Simulation summary

When Ti2AgAl3 (Cmmm, No. 65) (+1.5% biaxial strain in the (010) plane) is calculated with EAM (force field) (remark: doubtful: it relaxed to a cell whose proportions differ from the given one's by over 8%), the E(ε) − E(0) is 0.972 meV per atom and the average of the two in-plane principal stresses (tension taken as positive) is 0.560 GPa.
When InPS3Se (P1, No. 1) (+1.5% uniaxial strain along [001]) is calculated with N12, the E(ε) − E(0) is 0.317 meV per atom and the σ (uniaxial, tension positive) is 0.401 GPa.
We ran r²SCAN+D3(BJ) on Hf2Zr2S3Se5 (P3m1, No. 156) (+3% biaxial strain in the (0001) plane) and found that its E(ε) − E(0) is 19.73 meV per atom and its average of the two in-plane principal stresses (tension taken as positive) is 4.134 GPa.
We ran r2SCAN on Ba2BiTaO6 (R-3, No. 148) (+1% biaxial strain in the (10-10) plane) and found that its E(ε) − E(0) is 0.298 meV per atom and its average of the two in-plane principal stresses (tension taken as positive) is 1.178 GPa.